Computed values

amorphous Hf0.79Al0.21OxNy (N/(N+O) = 0.07); r²SCAN+rVV10 (remark: a learned potential made the glass); density (d): 8.529 g/cm³; E: 151 GPa; ⟨CN_cation⟩: 5.99; average bond distance: 2.061 angstrom; formation energy: -3.47 eV atom⁻¹